Computed values

Calculations on CaMg3O4 (Pm-3m) with r2SCAN+rVV10 yield a volume of 10.6 Å³/atom.
Calculations on TiO(SO4) (Pnma) with DFT (r2SCAN) yield a hole self-trapping energy of 0.64 eV and a depth of the self-trapped hole's level of 1.64 eV.
Calculations on Cu2GaO2(BO3) (P21/c) with DFT (r2SCAN) yield a shear modulus of 56.1 GPa and a Young's modulus of 150 GPa.
Calculations on AlHf6N (R-3) with DFT (r2SCAN) yield a density of 12.09 g/cm³, an energy above competing phases of 102 meV/atom, a cohesive energy of 6.38 eV/atom and a states at Fermi level of 0.76 per eV per atom.
With r2SCAN+rVV10, we obtain for C3H3O3N7(010) (P-1) an ionization potential of 6.07 eV.
Calculations on LaO4U (I41/amd) with DFT (r2SCAN) yield a volume of 13.8 Å³/atom.
Calculations on NiO2Rb2 (I4/mmm) (start: r²SCAN) with spin-polarised G0W0@r2SCAN yield a margin from the conduction edge up to the lowest empty d level by G0W0 from r2SCAN of 0.00 eV.
With DFT (r2SCAN), we obtain for the (101) surface of Co3B (Pnma) a surface energy of 2.61 J/m2.